compound & case & method & remark & isotropic hyperfine parameter a for zirconium-91 [MHz] \\
\hline
monoclinic zirconium(IV) oxide & osmium dopant on a zirconium site, charge +3, spin 1/2, about C1 symmetry, nucleus: Zr with 7 O at 2.04 to 2.30 Å, 3.48 Å from the atom with the most spin & r2SCAN on HSE06 geometries & hardly checked against measurements for such a metal; the isotropic part is numerically unsure by about 3 MHz; the isotropic part lacks core polarization; in a test radical the isotropic part was over 25% off the all-electron value & -11.9 \\